Calculations on Fe<sub>3</sub>CoGa (Cm) with PBEsol yield a mean current spin polarization ⟨P⟩ (e-ph scattering only) of 92 %, a maximum current spin polarization in any direction (electron–phonon scattering only) of 95 %, a magnitude of the mean phonon-limited current spin polarization of 92 % and a minimum eigenvalue of the electron-phonon resistivity tensor ρ<sub>e</sub>-ph at 300 K of 11.41 μΩ·cm.
Calculations on Fe3Co2 (I4/mmm) with PBEsol yield a mean current spin polarization ⟨P⟩ (e-ph scattering only) of 91 %, a maximum current spin polarization in any direction (electron–phonon scattering only) of 92 %, a magnitude of the mean phonon-limited current spin polarization of 91 % and a minimum eigenvalue of the electron-phonon resistivity tensor ρ<sub>e</sub>-ph at 300 K of 2.34 μΩ·cm.
With PBEsol, we obtain for Heusler Co<sub>2</sub>MnSi (Fm-3m) a mean current spin polarization ⟨P⟩ (e-ph scattering only) of 100 %, a maximum current spin polarization in any direction (electron–phonon scattering only) of 100 %, a magnitude of the mean phonon-limited current spin polarization of 100 % and a minimum eigenvalue of the electron-phonon resistivity tensor ρ<sub>e</sub>-ph at 300 K of 10.57 μΩ·cm.
Calculations on Fe<sub>3</sub>Al (triiron aluminide) (Fm-3m) with PBEsol yield a mean current spin polarization ⟨P⟩ (e-ph scattering only) of 51 %, a maximum current spin polarization in any direction (electron–phonon scattering only) of 51 %, a magnitude of the mean phonon-limited current spin polarization of 51 % and a minimum eigenvalue of the electron-phonon resistivity tensor ρ<sub>e</sub>-ph at 300 K of 15.96 μΩ·cm.